4H-SiC, sodium on the carbon site (NaC), 4H, Na_C(h) in an off-center, vacancy–interstitial-complex-like geometry, charge +2, 1 unpaired electron
functional: DFT-HSE06
remark: from a small supercell, whose images affect the defect strongly
d(Na–Si) for the nearest Si atom among the neighbours of Na and of its original site: 2.28 angstrom
d(Na–C) for the 2 closest C neighboring Na or its starting site: 2.39 angstrom
d(Na–Si) for the 2nd–3rd closest Si neighboring Na or its starting site: 2.39 angstrom
Na–C distance (3rd to 4th nearest C among the neighbors of Na and of its initial site): 2.42 angstrom
d(Na–Si) for the 4th closest Si atom among the neighbours of Na and of its initial site: 3.01 angstrom